Computed values

Within PBEsol+D3, In3AlO6 (R3) is found to have an enthalpy of mixing ΔH_mix from the R-3c end members In2O3 and Al2O3 of 34.53 meV/atom.
InAlO3 (R3c) was studied in WC (remark: doubtful: it includes the strain energy of another functional's geometry), where its enthalpy of mixing ΔH_mix from the R-3c end members In2O3 and Al2O3 equals 41.83 meV/atom.
Within RPBE, InAl3O6 (R3) (remark: doubtful: it includes the strain energy of another functional's geometry) is found to have an enthalpy of mixing ΔH_mix from the R-3c end members In2O3 and Al2O3 of 55.30 meV/atom.